Computed values

Q: What does HSE give for monoclinic Rb4Au2HCl (P2/m)?
A: The average nearest-neighbor distance around Rb (CN = 6) is 3.392 Å.

Task: estimate the r²SCAN result for monoclinic CsK2Rb2F5 (C2/m).
Answer: average nearest-neighbor distance around Rb (CN = 6) 2.815 Å and average nearest-neighbor distance around K (CN = 6) 2.718 Å

Q: What does HSE give for monoclinic Rb2LaYO4 (P2/m)?
A: The average nearest-neighbor distance around Rb (CN = 6) is 2.960 Å.

Task: estimate the r²SCAN result for Cs3RbHFBr2 (Pm).
Answer: average nearest-neighbor distance around Rb (CN = 6) 3.271 Å and average nearest-neighbor distance around Cs (CN = 6) 3.357 Å